DFT results

Zn$_{4}$AgNi$_{3}$ (space group No. 65) by DFT-PBEsol -> lattice constant a 6.101 Å, lattice constant b 11.98 Å, lattice constant c 2.715 Å, density 9.128 g/cm³, mean distance to the nearest neighbour 2.510 Å, shortest distance between two atoms 2.479 Å
MnCo2 (space group P-3m1), (0001) surface, 5.9 Å film by DFT-PBE (remark: doubtful: it includes the strain energy of another functional's geometry) -> surface energy 2.15 J/m²
Sn$_{2}$CuAu (space group No. 164), (11$\bar{2}$0) slab, 8.5 Å film by DFT-PBEsol -> work function 4.59 eV
Pt$_{3}$Sc$_{2}$Si$_{2}$, (010) thin film, about 13 Å thick, with Y for the outermost Sc by DFT-PBEsol -> work function 3.16 eV
ordered ZnGa$_{1.5}$Al$_{0.5}$O$_{4}$ (space group No. 166), neutral gallium-on-zinc antisite defect (GaZn), 28-atom cell, from the pure elements by MACE-MPA-0 (machine-learned potential) -> formation energy -0.11 eV
Si3Ge (space group P-4m2) by GFN1-xTB (tight binding) -> highest zone-centre vibration of the computed cell 435.2 cm⁻¹, energy of mixing from Ge and Si in the Fd-3m structure -71.53 meV/atom
ordered Zn$_{0.75}$Cd$_{0.25}$Se$_{0.5}$S$_{0.5}$ (space group No. 6) by HSE06@PBE -> calculated band gap 2.40 eV
MnSbSe3, sheet by HSEsol (remark: not the ground state) -> largest spin moment on one atom 3.843 μB
TiTaO$_{4}$ (space group No. 65), (010) slab, 3.4 Å film by DFT-PBE -> mean distance to the nearest neighbour 1.969 Å, distance between the film's outermost nuclei 2.552 Å, shortest distance between two atoms 1.961 Å
SnTaS$_{2}$Se$_{2}$ (space group No. 156) by PBE+D3(BJ) -> bulk modulus 42 GPa
6R-TaS$_{2}$, selenium substitutional on sulfur (SeS) (site 4 of 4), 1 in 16 by rVV10 -> substitution energy 0.60 eV
AuLi$_{3}$S$_{2}$ (space group No. 72), (010) slab, 11.2 Å film by HSE06@PBE -> ionization energy 4.62 eV
MoP$_{2}$ (space group No. 194), vanadium substitutional on molybdenum, 1 in 8 by DFT-PBEsol -> calculated gap between filled and empty levels 0.000 eV
Te5Se (space group C2), (100) surface, 5.8 Å film by HSE06@PBE -> calculated smallest direct gap 0.906 eV
BiNbCl (space group No. 156), free-standing 2D crystal, 1 layer by PET-OMAD-S (machine-learned potential) (remark: doubtful: it includes the strain energy of another functional's geometry) -> formation energy -0.52 eV per atom
CsLiH2O2 (space group Pm) by DFT-PBEsol -> volume 15.1 Å³ per atom